DFT results

SnGeBi$_4$Te$_8$ (space group C2/m, No. 12), two-dimensional (2D) nanosheet, 1 layer; PBE0@PBE; theoretical E$_{gap}$ 1.61 eV
SnGeO$_4$ (space group P-42$_1$m, No. 113), (001) face, 18.3 Å film; GGA-PBEsol (remark: doubtful: the gap is so narrow that the bands may be crossed or inverted); theoretical E$_{gap}$ 0.13 eV